{"compound": "bare (111) surface of cubic bixbyite In2O3", "system": "surface In atom (bonded to 5 O, and to S of the adsorbate; 1.2 Å below the adsorbate-free surface's top heavy atom) beside intact adsorbed EtSH, coverage 0.56 × 10¹⁴ cm⁻²", "method": "PBEsol ΔSCF on r2SCAN+rVV10 geometries", "remark": "its lab check passed, but had no case like this; its calibration, in a metal, may not carry over; at best metastable, as a reacted form is lower", "In 3d5/2 binding energy (referenced to the vacuum level of the adsorbate-free surface, calibrated to one measured line) [eV]": 449.51}